Computed values

Formula & Case & Theory & Shortest hydrogen–ruthenium distance, from the molecule to the surface [Å] & Vertical distance of the precursor's Ru above the undisturbed layer's highest heavy atom [Å] & Bader net charge of the adsorbate [e] \\
\hline
Ru (0001), bare & (2,4-dimethylpentadienyl)(ethylcyclopentadienyl)ruthenium adsorbed on a full inhibitor layer of aniline (bound by aniline → C6H6N* + ½ H2; 1.9 per nm²), 1.57 nm² cell & r²SCAN+rVV10 & 2.53 & 2.9 & -0.02 \\